DFT results

We ran r2SCAN+rVV10 on ThCu2Sn2 (space group P4/nmm) and found that its total magnetic moment per atom is 0.00 Bohr magnetons per atom.
We ran r²SCAN on EuCuIn4 (space group Cmcm) and found that its total magnetic moment per atom is 0.00 Bohr magnetons per atom.